Calculated properties

optB88-vdW//rev-vdW-DF2 predicts that HCOOH* → CHOH* + O* on Ru(0001) with 1.3 nm⁻² of preadsorbed 1,3-cyclohexadiene (1.59 nm² cell, chd: 1,3-cyclohexadiene) (remark: not checked against measurements; an adsorbed state may be short-lived; the search may have missed a lower arrangement of the layer) has a ΔE_r (each adsorbed species calculated separately) of -0.57 eV.
HISS gives Ge_2O≡Ge dangling bond near the Ge(001)/HfO₂ interface (0.4 Å into the Ge from interface 2, the lower (001) face of Ge against HfO2, total charge 0, reaction: Ge-H + H2O → Ge-OH + H2) (remark: one path at one site in one model; an end point may not be fully relaxed; may include a change elsewhere in the stack; not checked against measurements) a final-state energy E_FS measured from the neutral passivated site and gas-phase H₂O at infinite separation of -0.04 eV.
optB88-vdW//rev-vdW-DF2 gives an adsorbed N atom on the Si-terminated tetragonal WSi₂(112) surface precovered with 14.5 Si atoms/nm² (1.24 nm² cell) (remark: the same calculation in rev-vdW-DF2 missed its lab check on clean surfaces; the search may have missed a lower arrangement of the layer) a formation energy with NH₃(g) and H₂(g) as reference states of -0.97 eV and an adsorption energy relative to that on the clean surface (positive = destabilized) of -0.74 eV.
DFT (PBEsol) predicts that zirconium trialuminide (ZrAl₃) (I4/mmm, No. 139) (D023 structure, in tension along [001], other stresses relaxed) (remark: not checked against measurements; in r2SCAN an instability sets in before the peak) has an ε_eng at peak tensile stress of 18.8 %.
PBEsol on HSE06 geometries predicts that a strontium substitutional on zirconium adjacent to a nitrogen substitutional on oxygen in monoclinic zirconium dioxide (charge +2, spin 1/2, on the O site with 3 Zr at a mean 2.09 Å, about C1 symmetry) has a total net spin on nitrogen atoms of 0.57 electrons, a total net spin on oxygen atoms of 0.39 electrons, a total net spin on strontium atoms of 0.00 electrons and a total net spin on zirconium atoms of 0.03 electrons.
binary-encounter-Bethe (BEB) theory on G0W0 levels//ωB97X-D3(BJ) gives gaseous AsEt3 (name: triethylarsine) (remark: not checked against measurements) a total cross section for ionization by electron impact at 70 eV of 23.0 Å², a total cross section for ionization by electron impact at 100 eV of 21.9 Å², a total cross section for ionization by electron impact at 200 eV of 16.9 Å², a total cross section for ionization by electron impact at 500 eV of 9.66 Å² and a total cross section for ionization by electron impact at 1000 eV of 5.80 Å².
PBEsol ΔSCF on HSE06 geometries gives a Si atom (bonded to 2 O at 1.61 to 1.76 Å and 2 Si at 2.33 to 2.35 Å; 2.4 Å from the defect's centre; 0.5 Å into the Si from the interface) at an O vacancy with added H (charge +3; 0.5 Å into the amorphous HfO2 from the interface) in a stack of HfO2 on Si(001) (remark: atoms' shifts narrowly missed their lab check; one small model of the interface; includes a wider rearrangement of the stack; atoms move off their sites; the passivant doesn't stay bonded at the defect; the frozen core made Si's shifts 12% too large in test molecules) a Si 2p core-level shift relative to the mean binding energy inside defect-free Si of 1.82 eV, an initial-state part of ΔE_B(Si 2p) w.r.t. the mean E_B of interior sites in the Si with the defect absent of 1.22 eV and a ΔBE(Si 2p), final-state term, w.r.t. mean line inside defect-free Si of 0.60 eV.
LAK ΔSCF on r2SCAN geometries gives a Ga atom (with a share of the trapped electrons; neighbours O at 1.88, 1.93 and 1.95 Å; nearest metal Zn at 2.42 Å; 2.78 Å from the defect) at interstitial H (charge -1; as a hydroxyl; nearest metals Ga at 2.4 Å, Ga at 2.6 Å, Ga at 2.8 Å, Ga at 2.9 Å and Ga at 3.1 Å) in amorphous ternary oxide containing gallium and zinc in a mole ratio of 2 to 1 (remark: not checked against measurements; a learned potential made the glass; metals trap two of the electrons; without the cell's charged background, about 0.2 eV higher per unit of positive charge) a XPS chemical shift ΔE_b of the Ga 2p level relative to its mean in the defect-free film of -1.07 eV.
r2SCAN molecular dynamics predicts that one impact of a neutral 25 eV Ar atom on fluorinated monoclinic HfO2(-111), with 18.3 F per nm², after 2.3 exchanges per nm² of O for 2 F (incident along the normal, on a line that passes 1.32 Å from F 1.0 Å above the top and 0.56 Å from Hf 0.5 Å below the top, slab at 0 K) (remark: not checked against measurements; one trajectory, not a mean) has a number of slab bonds broken and not re-formed between the remaining atoms after relaxation of 1 and a number of new bonds in the slab between the atoms that remain, after relaxing of 0.00.
rev-vdW-DF2 gives the reaction SiH3CH3* → CH3* + SiH3* on Si-terminated MnP-type RhSi(011) (axes b < a < c) precovered with 8.8 CH3 per nm² (1.58 nm² cell) (remark: this method missed its lab check on clean surfaces' barriers; the layer rearranges into a lower form than its reference; the layer has a lower arrangement that the search missed; counts from the reactant's rearranged layer; the top may be too high, as its layer is in a higher form than the reactant's; the search may have missed a lower arrangement of the layer; only an estimate, as no saddle converged) an activation energy from the adsorbed reactant of 3.35 eV.
rev-vdW-DF2 gives the reaction Si2H6* → SiH3SiH2* + H* on Si-terminated CoSi2(111) precovered with 3.4 (EtCp) per nm² (1.49 nm² cell) (remark: the layer has a lower arrangement that the search missed; the barrier may be too high, as the path starts above the reactants' lowest state; a lower path may have been missed) a silicon-hydrogen distance in the activated complex (bond being broken) of 1.92 Å, a modulus of the imaginary harmonic frequency of the transition structure on a rigid slab of 1118 1/cm, a q_ads(TS), net Bader charge of -0.29 e and a zero-point energy contribution to the forward activation barrier of -0.09 eV.
LC-ωPBE-D3(BJ)/SMD//B3LYP-D4 predicts that the scission by HF(aq) with H₃PO₄(aq) of the Si–N bond in the Si(OH)F₂-NHSiH₃ cluster model of SiN_x (3 further explicit waters, etchant at 1 mol/L, its parts already together, associative path) (remark: this method missed its lab check) has a relative Gibbs energy of the pre-reactive complex (25 °C, separated reactants as zero) of 23.1 kJ/mol, a Gibbs free energy of the first transition state (Si-F bond formation) relative to the separated reactants at 25 °C of 38.2 kJ/mol, a free energy of intermediate 1 (adduct) at 25 °C with respect to the separated reactants of 1.0 kJ/mol, a ΔG‡(TS2, H transfer) measured from the separated reactants at 25 °C of 9.8 kJ/mol, a G(INT2, adduct) − G(separated reactants) at 25 °C of -21.9 kJ/mol and a relative Gibbs energy of the post-reaction complex (25 °C, separated reactants as zero) of -48.1 kJ/mol.
RPBE on r2SCAN geometries gives amorphous W₅₀Si₂₀N₃₀ with one W atom replaced by Pd (mean over sites) (remark: not checked against measurements; a learned potential made the glass; only 1 site gave a value; sites were chosen for an easy hop of the host's atom) a binding energy with an adjacent tungsten vacancy, positive when binding is favorable of 0.31 eV and a Q − Q_self for the vacancy hop, with W as the self-diffusing atom (barrier difference less binding) of -1.30 eV.
r2SCAN ΔSCF on r2SCAN+rVV10 geometries gives a surface O atom (bonded to H and Si, and to W of the adsorbate; 0.1 Å above the adsorbate-free surface's top heavy atom) beside the adsorbed product of the step W(CO)6 → W(CO)5* + CO on α-cristobalite SiO2(101) with 4.9 single silanols per nm² (coverage 0.61 per nm²) (remark: its lab check passed, but had no case like this; the product may have lower forms) an O 1s core ionization energy (relative to the vacuum level of the surface with no adsorbate, calibrated using one experimental peak) of 539.30 eV, an O 1s core-level shift with respect to the substrate line of 1.32 eV, an O 1s core-level shift excluding final-state screening, relative to the same line of the substrate of 1.20 eV and a final-state relaxation term in BE(O 1s) − BE(substrate O 1s) of 0.12 eV.
r2SCAN with semicore states predicts that an O atom (bonded to 1 In and 3 Zn at 1.93 to 2.27 Å) in amorphous ternary oxide containing indium and zinc in a mole ratio of 2 to 1 (defect-free, quenched sample 8) (remark: such values missed their lab check; a learned potential made the glass; the sign means little, as η is near 1) has a nuclear quadrupole coupling constant C_Q of ¹⁷O of 1.93 MHz.
HISS gives near-interfacial V_O in an amorphous La₂O₃/HfO₂ bilayer, both layers amorphous (4.9 Å into the amorphous La2O3 from interface 1, at a site bonded to 4 La) (remark: one site in one model; the glass itself may hold the carrier; the same calculation in HSE06 missed its lab check) a thermodynamic charge-state transition energy (0/-1) measured from the valence band top of amorphous La₂O₃ of 4.92 eV and a thermodynamic charge-state transition energy (-1/-2) measured from the valence band top of amorphous La₂O₃ of 5.11 eV.
LDA on r2SCAN+rVV10 geometries predicts that a freestanding (001)-oriented monoclinic Hf₀.₅Zr₀.₅O₂ (P21/c) thin film with a thickness of 6 cation layers (Hf and Zr in alternate planes, 2×1 cell, bare, doped with 1 Be for Hf and 1 O vacancy per 53 Å² cell, dopants in the second cation layer at the face with the lower vacuum level before doping) (remark: the same calculation in r2SCAN+rVV10 missed its lab check) has a Be segregation energy relative to the film center, negative when favorable of -0.805 eV per Be.
HISS predicts that a vacancy adjacent to a silicon substitutional in cubic diamond (carbon) (net spin 1 μB at charge -1 and 0 μB at charge -2) (remark: such values missed their lab check) has a ΔE_rel at q = -1, initial geometry q = -2 of 0.12 eV, an electron–phonon coupling strength (Huang–Rhys factor) in charge state -1, from the geometry of charge state -2 of 2.2, an effective phonon energy ħΩ in charge state -1, along the -1/-2 configuration coordinate of 53 meV, a ΔE_rel at q = -2, initial geometry q = -1 of 0.34 eV, an electron–phonon coupling strength (Huang–Rhys factor) in charge state -2, from the geometry of charge state -1 of 4.0 and an effective phonon energy ħΩ in charge state -2, along the -1/-2 configuration coordinate of 84 meV.
r2SCAN on HSE06 geometries gives Co on Si's site in Si2N2O (Cmc21) (charge -1, spin 2, about C1 symmetry, nucleus: Si with 1 O at 1.63 Å and 3 N at 1.68 to 1.74 Å, 3.06 Å from the atom with the most spin) (remark: the isotropic part lacks core polarization) an A_iso(²⁹Si) of -2.54 MHz and a ²⁹Si dipolar hyperfine coupling T (A∥ = a_iso + 2T) of -0.60 MHz.
r2SCAN+rVV10 predicts that a freestanding (001)-oriented monoclinic Hf₀.₅Zr₀.₅O₂ (P21/c) thin film with a thickness of 6 cation layers (Hf and Zr in alternate planes, 2×1 cell, bare, doped with 2 Dy for Hf and 1 O vacancy per 53 Å² cell, dopants in the second cation layer at the face with the lower vacuum level before doping) (remark: this method missed its lab check) has a segregation energy of dysprosium relative to the middle of the film, negative if favourable of -0.050 eV per Dy.
ωB97M-V//ωB97X-D3(BJ) (ωB97X-V for some structures) gives the gas-phase oxidative addition Ru(C6H6) + HF → RuH(C6H6)F (remark: this method missed its lab check on transition metals' reaction enthalpies) an enthalpy of reaction at 298 K of -151.9 kJ/mol, a molar Gibbs energy change on reaction at 100 °C and a pressure of 1 bar of -100.6 kJ/mol, a molar Gibbs energy change on reaction at 200 °C and a pressure of 1 bar of -86.2 kJ/mol, a molar Gibbs energy change on reaction at 300 °C and a pressure of 1 bar of -71.8 kJ/mol and a molar Gibbs energy change on reaction at 400 °C and a pressure of 1 bar of -57.5 kJ/mol.
hybrid DFT (HSE06) gives an O vacancy holding one H (charge 0; as H on metal; the missing O was bonded to 3 Ga; nearest metals Ga at 1.6 Å, Ga at 2.0 Å, Ga at 2.1 Å, Ga at 3.3 Å and Ga at 3.4 Å) in amorphous Ga2O3 (remark: not checked against measurements; a learned potential made the glass) an E(q) − [E(q+1) + E(q−1)]/2 (positive means charge state q is never stable) of 0.98 eV.
DFT (r2SCAN) predicts that IrSi (Pnma) (MnP-type structure, axes b < a < c, in tension along [100], other stresses relaxed) has an energy relative to the unstrained structure at 6.2% tensile strain of 57.3 meV atom⁻¹ and an energy relative to the unstrained structure at 7.5% tensile strain of 73.3 meV atom⁻¹.
DFT (r2SCAN) gives hydrogen at an interstitial site adjacent to an aluminum substitutional on silicon in β-silicon nitride (net spin 0 μB at charge 0 and 1 μB at charge -1, in a metastable form at charge -1) (remark: one charge is never the lowest (negative U); one charge would lose its carrier to a band; such barriers missed their lab check, and real ones can be far lower) a classical hole-capture energy barrier from the crossing of the configuration-coordinate curves, initial charge -1 of 1.43 eV.
DFT (PBEsol) predicts that the band of the Si-N stretch of N bonded to two C and Si (mixed with the N-C stretch of CH3 bonded to N; one mode per cell) at the reacting site after the step Hf(NEtMe)4 → Hf(NEtMe)3* + NEtMe* on bare Si(100), with buckled dimers (p(2×2)) (1.2 nm² cell) (remark: not checked against measurements; the product may have lower forms) has a surface-normal component of the infrared intensity per cell of 3.1 km/mol.
LAK on r2SCAN geometries gives Ga_Mg-doped MgZnO₂ (Pmc21) at 6.25% site fraction, 1.3×10²¹ Ga/cm³ (ordered alloy, periodic array of neutral dopants, at the undoped r2SCAN lattice, no spin-orbit coupling) (remark: the same calculation in HSE06 missed its lab check) a Fermi level position with respect to the valence band edge (E_F − E_v) of 3.803 eV, an upward shift of the absorption onset energy of 0.961 eV, a conduction-electron optical mass m_opt of 0.509 m₀ and a bare free-carrier plasmon energy of 1.89 eV.
RPBE on r2SCAN geometries predicts that niobium diffusion via vacancies in titanium disilicide (TiSi₂) (Cmcm, No. 63) (on Ti's site, paired with a vacancy of Ti, axes a < c < b) (remark: the same calculation in r2SCAN missed its lab check; an upper bound) has a Q at fixed vacancy concentration of 4.98 eV.
RPBE on r2SCAN geometries gives interstitial V in amorphous Ta₅₀Si₂₀N₃₀ (relaxed from the largest voids, mean over sites) (remark: not checked against measurements; a learned potential made the glass; an estimate, as the glass settled further at some sites) a heat of solution relative to bulk V of -0.35 eV.
rev-vdW-DF2//r2SCAN+rVV10 predicts that the etch reaction BaF2(s) + 2 HI(g) → BaI2(g) + 2 HF(g) of bulk solid phase of BaF₂ (Fm-3m) (remark: only r2SCAN+rVV10 has a lab check's verdict) has an overall reaction energy, normalised to the number of atoms removed of 3.27 eV.
r2SCAN+rVV10//rev-vdW-DF2 gives SiCl₃OH* dissociation to SiCl₂OH* and Cl* on Mo/Si-terminated t-MoSi₂(110) (remark: not checked against measurements) a ΔE_r (each adsorbed species calculated separately) of -0.39 eV.
RPBE//r2SCAN+rVV10 predicts that the ligand transfer F* + SiHCl(CH3)2 → H* + SiFCl(CH3)2, which hands H to a top Al atom (originally bonded to 4 F and 2 O) on AlOF (amorphous) (1.39 nm² cell) (remark: r2SCAN+rVV10 missed its lab check on barriers; a lower path may exist; includes a rearrangement after desorption; one site of one small amorphous model; the barrier may be largely the molecule's release from another site; the starting site has a lower form) has a max_(i<j) (E_j − E_i) along the reaction path, including desorption of 1.94 eV.
ωB97M-V//ωB97X-D3(BJ) predicts that the vapor-phase protonolysis Rh(C5H4Et)(CO)2 + HBr → RhBr(CO)₂ + C5H5Et (EtCpH: 1-ethylcyclopentadiene) (remark: this method missed its lab check on activation energies; the saddle lies below the separated products) has an enthalpy barrier at 298 K with respect to the free reactants on the singlet potential energy surface of 80.7 kJ/mol.